First-principles data

SrO in P6<sub>3</sub>mc, hexagonal / DFT-HSE06 / computed bandgap energy 3.91 eV; vs measured: SrO (Fm-3m): band gap = 5.8 eV
HfZrPtS6 in P3m1 / HSE06+D3(BJ) / computed bandgap energy 0.98 eV
ZnPd<sub>3</sub> in Pm-3m, cubic, +0.75% biaxial strain in the (001) plane / HSE12 / computed bandgap energy 0.00 eV
ZnAgLiSiSe<sub>3</sub>Te in P1, triclinic / DFT-HSE06 / computed bandgap energy 1.75 eV
C in Fd-3m, +2.4% biaxial strain in the (110) plane, other dimensions held / DFT-r2SCAN / computed bandgap energy 4.06 eV; vs measured: unstrained C (diamond, Fd-3m): band gap = 5.5 eV (298 K)
Mo<sub>2</sub>Si in I4/mcm, tetragonal / r2SCAN+rVV10 / computed bandgap energy 0.00 eV
IrNaCs<sub>2</sub>Cl<sub>6</sub> in Fm-3m, cubic / WC / computed bandgap energy 1.41 eV
CuSc<sub>2</sub>La in P4mm, tetragonal / HSE12s / computed bandgap energy 0.00 eV
GaBaAs in P3m1, trigonal, on the lattice of BaGaSb / HSE12s / computed bandgap energy 0.67 eV
Zr<sub>2</sub>As in I4/mmm, tetragonal, +1% uniaxial strain along [001] / PBEsol+SOC / computed bandgap energy 0.00 eV
SiC in Imm2, orthorhombic / WC / computed bandgap energy 0.27 eV; vs measured: SiC (phase not stated): band gap = 3.26 eV
Ni<sub>2</sub>CuCa<sub>2</sub> in Immm, orthorhombic / AM05 / computed bandgap energy 0.00 eV
HfCl<sub>2</sub>IBr in Pc, monoclinic / HSEsol / computed bandgap energy 3.74 eV
Pt<sub>2</sub>Ta<sub>2</sub>Sr in I4/mmm, tetragonal / DFT-HSE06 / computed bandgap energy 0.00 eV
PbMgP<sub>2</sub>O<sub>8</sub> in C2/m, monoclinic, on the lattice of MgSnP2O8 / B3PW91 / computed bandgap energy 3.15 eV
Al<sub>3</sub>InSb<sub>4</sub> in Pmm2, orthorhombic / HISS / computed bandgap energy 1.82 eV
ZnCdMgSe<sub>3</sub> in Cm, monoclinic / DFT-HSE06 / computed bandgap energy 2.35 eV
Cu<sub>2</sub>NbTiSi<sub>4</sub> in P4mm, tetragonal / DFT-PBEsol / computed bandgap energy 0.00 eV
BeCN<sub>2</sub> in I-4m2, tetragonal, +1% uniaxial strain along [001] / DFT-HSE06 / computed bandgap energy 4.98 eV
Ga7As6N in I-4m2 / DFT-HSE06 / computed bandgap energy 0.92 eV
CuLa<sub>3</sub>Ge<sub>3</sub> in Imm2, orthorhombic, -1% biaxial strain in the (001) plane / HISS / computed bandgap energy 0.00 eV
MgTe in R3m, rhombohedral / DFT (LDA) / computed bandgap energy 2.41 eV; vs measured: MgTe (phase not stated): band gap = 3.5 eV (approximate)
MgS in R3m, rhombohedral / DFT-PBEsol / computed bandgap energy 3.31 eV
HgMgTe<sub>2</sub> in Pmn2<sub>1</sub>, orthorhombic / HISS / computed bandgap energy 1.47 eV